Calculated properties

1. AlNbTa6 [R-3m]: r2SCAN spin polarisation of the current, negative for the minority spin 0.0 %, lowest plasma frequency of any direction 5.05 eV, highest plasma frequency of any direction 5.21 eV, resistivity times mean free path 8.8 10⁻¹⁶ Ω m², resistivity times mean free path, along the best axis 8.5 10⁻¹⁶ Ω m², resistivity times mean free path, along the worst axis 8.9 10⁻¹⁶ Ω m²
2. holmium sesquisulfide [Immm]: r2SCAN+rVV10 (remark: 4f moments left out) net moment 0.00 μB/atom
3. zirconium trihydride [Pm-3n]: r2SCAN density 5.48 g/cm³, energy above competing phases 73 meV/atom, states at Fermi level 0.21 per eV per atom
4. P4O7S [Pmc21]: r2SCAN+rVV10 volume 13.9 Å³/atom